Calculated properties

At the r²SCAN+rVV10 level, rhombohedral Na3Sc3CrTe8 (R-3m) shows a magnetization of 0.068 T and a spin polarization of the density of states at the Fermi level of 16 %. At the r²SCAN level, TiCu4Zn (F-43m) shows a mean Ti Bader volume of 10.9 Å³, a mean Cu Bader volume of 12.9 Å³ and a mean Zn Bader volume of 14.2 Å³. According to r²SCAN, tetragonal RhPt2Al3 (P4/mmm) has a number of electrons in occupied 4d states per Rh atom of 8.5, a band center ε_4d − EF of occupied Rh states of -3.52 eV, a number of electrons in occupied 5d states per Pt atom of 9.1, a band center ε_5d − EF of occupied Pt states of -4.55 eV, a number of electrons in occupied 3p states per Al atom of 2.2 and a band center ε_3p − EF of occupied Al states of -5.20 eV. At the HSE06 level, tetragonal Ba3Np2O7 (I4/mmm) shows a theoretical energy band gap of 2.96 eV. According to r²SCAN+rVV10, monoclinic Tl3PrS3 (P2_1/m) has an average volume per atom of 30.3 Å^3/atom. At the r²SCAN level, monoclinic Ca2PdScO6 (P2_1/c) shows a number of electrons in occupied 4d states per Pd atom of 7.6, a band center ε_4d − EF of occupied Pd states of -4.30 eV, a number of electrons in occupied 3d states per Sc atom of 1.3, a band center ε_3d − EF of occupied Sc states of -2.60 eV, a number of electrons in occupied 2p states per O atom of 5.0 and a band center ε_2p − EF of occupied O states of -2.07 eV. According to r²SCAN, monoclinic Li2InSbS4 (P2/m) has an average volume per atom of 19.6 Å^3/atom. According to r²SCAN, orthorhombic LaPt2Al (Pnma) has a density of states at the Fermi energy of 0.57 per eV per atom. According to r²SCAN, tetragonal Ca2Ag4ZnGa3 (P-4m2) has an E_form of -0.26 eV/atom. At the r²SCAN+rVV10 level, triclinic C17H13NOS2 (P-1) shows an E above hull of 191 meV/atom, an E_coh of 5.19 eV/atom and a crystallographic density Dx of 1.50 g/cm3. At the r²SCAN level, D022 NbNi3 shows an average net Bader charge per Nb atom of 1.25 e and an average net Bader charge per Ni atom of -0.42 e. According to r²SCAN, D019 Ti3Ga (P63/mmc) has a number of electrons in occupied 3d states per Ti atom of 2.9, a band center ε_3d − EF of occupied Ti states of -1.16 eV, a number of electrons in occupied 4s states per Ga atom of 1.2, a band center ε_4s − EF of occupied Ga states of -6.86 eV, a number of electrons in occupied 4p states per Ga atom of 2.7 and a band center ε_4p − EF of occupied Ga states of -2.47 eV.